- Mg2 Pb1 S3 (space group P-3m1), (11-20) slab, 5.7 Å slab: r2SCAN surface energy 0.8 J/m²
- Sc4GeO8 (space group C2/m), (100) surface, 15.1 Å film: HSE06 surface energy 1.3 J/m²
- Cd1 K2 S4 Sn1 (space group I-42m), (001) slab, 16.8 Å slab: optB88-vdW (remark: doubtful: it includes the strain energy of another functional's geometry) surface energy 0.9 J/m²
- CdZnTe2 (space group Pmc21), (110) surface, 7.7 Å film: r2SCAN surface energy 0.2 J/m²
- Mg2 Pt1 Sn1 (space group P6<sub>3</sub>/mmc), (11-20) slab, 11.5 Å slab: LDA (remark: doubtful: it includes the strain energy of another functional's geometry) surface energy 1.0 J/m²
- Bi2 Se1 Te2 (space group P2<sub>1</sub>/m), (010) slab, 6.5 Å slab: HSE12s (remark: doubtful: it includes the strain energy of another functional's geometry) surface energy 0.3 J/m²
- MgTl2Cl4 (space group C2/m), (110) surface, 10.8 Å film: r2SCAN surface energy 0.2 J/m²
- Fe1 Ni1 Ti4 (space group P4/mmm), (110) slab, 8.4 Å slab: PBEsol surface energy 2.2 J/m²
- Ca1 Ga1 Si1 Zn2 (space group I-4m2), (100) slab, 8.0 Å slab: r2SCAN+SOC surface energy 0.8 J/m²
- Pt7 Rh3 (space group C2/m), (100) slab, 20.6 Å slab: HSE06 (remark: doubtful: it includes the strain energy of another functional's geometry) surface energy 2.1 J/m²
- Ag2 As1 S4 Tl1 (space group I222), (010) slab, 10.1 Å slab: PET-MAD-S 1.6 (machine-learned potential) surface energy 0.2 J/m²
- Bi2 Hg1 (space group P-3m1), (10-10) slab, 11.7 Å slab: rVV10 (remark: doubtful: it includes the strain energy of another functional's geometry) surface energy 0.6 J/m²
- K4MgCdSn2 (space group P-6m2), (11-20) surface, 7.8 Å film: r2SCAN surface energy 0.4 J/m²
- ordered Sr<sub>0.5</sub>Ca<sub>2.5</sub>Zn<sub>2</sub> (space group P4/mmm), (110) slab, 7.8 Å slab: PET-OMat-S (machine-learned potential) surface energy 0.5 J/m²
- Au5 Ta1 (space group P4/mmm), (110) slab, 4.1 Å slab: EAM (force field) surface energy 1.2 J/m²
- B2 Ga3 N1 P4 (space group R3m), (11-20) slab, 5.2 Å slab: PBEsol surface energy 1.0 J/m²
- K2 O4 Os1 Rb1 (space group I-4m2), (100) slab, 15.8 Å slab: rMS-RPBEl (remark: doubtful: it includes the strain energy of another functional's geometry) surface energy 0.4 J/m²
- C1 Mg2 Y6 (space group C2/m), (001) slab, 22.7 Å slab: LDA (remark: doubtful: it includes the strain energy of another functional's geometry) surface energy 1.0 J/m²
- O4 Si1 Sr2 (space group Fddd), (010) slab, 10.2 Å slab: r2SCAN+D3(BJ)-ATM surface energy 1.3 J/m²
- Al1 Ga1 N5 Sc3 (space group Imm2), (010) slab, 6.6 Å slab: HSE06 surface energy 1.1 J/m²
- Mg3Y3PtSi2 (space group P-62m), (10-10) surface, 12.4 Å film: SCAN+rVV10 (remark: doubtful: it includes the strain energy of another functional's geometry) surface energy 1.5 J/m²
- Pt1 Si2 Ti2 (space group P4/mbm), (100) slab, 9.3 Å slab: HSE06 (remark: doubtful: it includes the strain energy of another functional's geometry) surface energy 2.2 J/m²
- Ca2 F2 S1 (space group P-3m1), (11-20) slab, 9.7 Å slab: r2SCAN+D3(BJ) surface energy 0.9 J/m²
- As2 Ba1 Hf1 (space group P6<sub>3</sub>/mmc), (11-20) slab, 10.0 Å slab: rMS-RPBEl (remark: doubtful: it includes the strain energy of another functional's geometry) surface energy 0.7 J/m²
- Br3 Cs1 Ni1 (space group P6<sub>3</sub>/mmc), (11-20) slab, 11.1 Å slab: r2SCAN+rVV10 (remark: doubtful: it includes the strain energy of another functional's geometry) surface energy 0.3 J/m²
- In1 Sc2 Zr1 (space group I-4m2), (100) slab, 4.3 Å slab: PBEsol surface energy 1.4 J/m²
- Y1 Zr3 (space group P6<sub>3</sub>/mmc), (0001) slab, 7.8 Å slab: mBEEF (remark: doubtful: it includes the strain energy of another functional's geometry) surface energy 1.5 J/m²
- Mo1 N2 Nb1 (space group P6<sub>3</sub>/mmc), (11-20) slab, 4.3 Å slab: PET-MAD-S 1.6 (machine-learned potential) surface energy 2.8 J/m²
- Zr2TiNi (space group P4mm), (110) surface, 8.7 Å film: LDA (remark: doubtful: it includes the strain energy of another functional's geometry) surface energy 1.9 J/m²
- LiScF4 (space group I41/a), (001) surface, 12.5 Å film: HSE06 surface energy 0.4 J/m²
- ScPd4As2 (space group P42/mnm), (001) surface, 4.0 Å film: HSE06 (remark: doubtful: it includes the strain energy of another functional's geometry) surface energy 1.2 J/m²
- Mg1 O1 Sc2 (space group R3m), (11-20) slab, 9.6 Å slab: MACE-MPA-0 (machine-learned potential) surface energy 1.1 J/m²